First-principles data

r2SCANh predicts that rhombohedral CdPbSe2 (space group R-3m, #166) has a calculated smallest direct gap of 1.520 eV. GW (G0W0@r2SCAN) gives monoclinic ordered In0.5Al0.5BN2 (space group Pm, #6) (on the lattice of GaAlB2N4) a calculated smallest direct gap of 4.163 eV.